Computed values

| compound | symmetry | case | theory | remark | result |
|---|---|---|---|---|---|
| AuAl2 (purple plague) | Fm-3m, No. 225 | Ti dopant on an Au site, rich limits set by the pure elements or spontaneous vacancies, ignoring other compounds | RPBE on r2SCAN geometries | not checked against measurements | defect formation energy of dissolved Ti, Au-rich chemical potentials, bulk Ti reference 3.28 eV; defect formation energy of dissolved Ti, Al-rich chemical potentials, bulk Ti reference 2.03 eV |
| elementary step CH3OH* ⟶ CH3O* + H* on a Ru(10-15) surface precovered with 4-isopropyltoluene at 0.6 nm⁻² | - | 1.69 nm² cell, cymene: p-cymene | rev-vdW-DF2 | this method missed its lab check on clean surfaces' barriers; the search may have missed a lower arrangement of the layer; any barrier to entering the layer is left out | transition-state energy referenced to the vapor-phase reactant -0.40 eV |
| amorphous Ga-Zn mixed oxide with a molar Ga-to-Zn ratio of 1:2 | - | Zn atom (bonded to 4 O; 2.64 Å from the defect) at interstitial H (charge -1; as a hydroxyl; nearest metals Ga at 2.4 Å, Ga at 2.6 Å, Zn at 2.6 Å, Zn at 2.8 Å and Zn at 3.0 Å) | LAK on r2SCAN geometries | such values missed their lab check; a learned potential made the glass; metals trap two of the electrons, and in HSE06 such forms are almost never as stable as charge +1 | C_Q(⁶⁷Zn) 28.5 MHz |
| hydroxylated monoclinic HfO2(-111) slab carrying 2.3 terminal OH groups, 2.3 bridging OH groups and 2.3 H2O molecules per square nanometer of surface | - | C atom (in C4F5; bonded to 2 C and F; C-C 1.33 to 1.43 Å, C-F 1.36 Å) of reacted hexafluorobutadiene (split into F (on Hf) and C4F5 (on O)), coverage 0.76 per nm² | r2SCAN ΔSCF on r2SCAN+rVV10 geometries | its lab check passed, but had no case like this; other products may be lower | C 1s BE (vs. E_vac of the adsorbate-free surface, one-point calibration to experiment) 292.19 eV |